Computed values

With HSE06 on r2SCAN geometries, we obtain for a Ga atom (bonded to 4 O and 1 H; to 4 O without the defect; 2.13 Å from the defect) at interstitial H (charge -1; as H on metal; nearest metals Ga at 1.6 Å, Ga at 2.1 Å, Ga at 2.9 Å, Zn at 3.1 Å and Zn at 3.2 Å) in amorphous ternary oxide containing gallium and zinc in a mole ratio of 2 to 1 (remark: such values missed their lab check; a learned potential made the glass; usually not the lowest form at this charge; includes a lasting rearrangement of the glass) a quadrupole coupling C_Q of ⁷¹Ga of -25.9 MHz. With HSE06 on r2SCAN geometries, we obtain for a Ga atom (neighbours O at 1.88, 1.88 and 1.90 Å; H at 1.53 Å; nearest metal Ga at 2.93 Å; 1.53 Å from the defect) at interstitial H (charge -1; as H on metal; nearest metals Ga at 1.5 Å, Ga at 2.8 Å, Ga at 3.1 Å, Ga at 3.3 Å and In at 3.4 Å) in amorphous ternary oxide containing indium and gallium in a mole ratio of 1 to 5 (remark: such values missed their lab check; a learned potential made the glass; usually not the lowest form at this charge) a quadrupole coupling C_Q of ⁷¹Ga of -27.9 MHz and a field-gradient asymmetry η of 0.65. With r2SCAN meta-GGA, we obtain for a Ga atom (bonded to 4 O; 3.24 Å from the defect) at an O vacancy holding two H (charge 0; as two H on metals; the missing O was bonded to 2 In and 1 Ga; nearest metals In at 1.8 Å, Ga at 1.8 Å, In at 2.3 Å, Ga at 3.1 Å and Ga at 3.2 Å) in amorphous InGaZnO_x (In/Ga/Zn molar ratio 1/3/2) (remark: such values missed their lab check; a learned potential made the glass) a quadrupole coupling C_Q of ⁷¹Ga of 23.0 MHz and a field-gradient asymmetry η of 0.45. Calculations on a Ga atom (neighbours O at 1.85, 1.90, 1.97 and 2.02 Å; H at 1.72 Å; nearest metal Ga at 2.88 Å; 1.72 Å from the defect) at interstitial H (charge -1; as H on metal; nearest metals Ga at 1.7 Å, In at 2.0 Å, In at 2.7 Å, Ga at 3.1 Å and Ga at 3.1 Å) in a-InGaZnO4 (cooling rate 270 K/ps) with r2SCAN meta-GGA (remark: such values missed their lab check; a learned potential made the glass; usually not the lowest form at this charge) yield a quadrupole coupling C_Q of ⁷¹Ga of 6.3 MHz and a field-gradient asymmetry η of 0.57.